DFT results

rev-vdW-DF2 run on MgNaAs (101) in No. 129, 11.2 Å film finished: electron affinity χ = 4.55 eV
LDA run on CdPbTe2 (11-20) in No. 166, 4.4 Å film finished: electron affinity χ = 4.11 eV
LDA run on Al2InP2As (11-20) in No. 156, 4.0 Å film finished: electron affinity χ = 4.09 eV
BLYP run on BiAsO4 in I41/a, (001) surface, 8.7 Å film finished: electron affinity χ = 4.39 eV